Simulation summary

[r2SCAN+rVV10] BaOSrTe (space group P4/nmm): stiffness matrix element C11 = 75.0 GPa, stiffness matrix element C12 = 63.4 GPa, stiffness matrix element C13 = 11.9 GPa, stiffness matrix element C33 = 80.1 GPa, stiffness matrix element C44 = 12.8 GPa, stiffness matrix element C66 = 57.2 GPa
[HSE06 hybrid DFT] Br8CdRb6 (space group Fm-3m): calculated minimum direct band gap = 4.63 eV, calculated energy gap including spin-orbit interaction = 4.51 eV, calculated minimum vertical band gap in the presence of SOC = 4.58 eV
[r2SCAN meta-GGA] Au2RhSr6 (space group P2_1/c): avg. Bader charge (Sr) = 1.05 e, avg. Bader charge (Rh) = -2.32 e, avg. Bader charge (Au) = -1.99 e
[r2SCAN meta-GGA] ordered Mg0.5Zn0.5Ag3 (space group P4/mmm): cell volume per atom = 17.0 A^3/atom